Simulation summary

formula & theory & remark & thermodynamic threshold energy at 0 K [eV] \\
\hline
gas-phase dissociative ionization e⁻ + SiCl2(NMe3) → SiCl(NMe3) + Cl⁺ + 2 e⁻ & PBE0-D3(BJ)//ωB97X-D3(BJ) & not checked against measurements & 17.35 \\
Br⁻ + SnClBr⁺ ion-pair channel of gas-phase SnClBr$_2$ under electron impact & ωB97M-V//ωB97X-D3(BJ) & not checked against measurements & 7.79 \\